Computed values

| Compound | Space group | Theory | Extinction coefficient k of the film at 365 nm | Optical constant n of the film at a wavelength of 365 nm |
|---|---|---|---|---|
| Sc5Co2In4 | Pbam | r2SCAN, with independent particles | 2.73 | 2.30 |
| SrZn2Sn2 | P2_1/m | r2SCAN, with independent particles | 3.67 | 2.23 |